{"formula": "Sc5MnCu4(101) surface", "sg": "P4/mmm", "case": "12.5 Å thin film", "xc": "r²SCAN", "density of states within about 0.2 eV of the Fermi level [states/eV per atom]": 0.786, "spin polarisation near the Fermi level [%]": -11.44, "largest spin moment on one atom [μB]": 3.985}
{"formula": "NiAgCu2Al6", "sg": "Cm", "case": "(010) surface, 4.1 Å film", "xc": "r²SCAN", "remark": "doubtful", "density of states within about 0.2 eV of the Fermi level [states/eV per atom]": 0.401}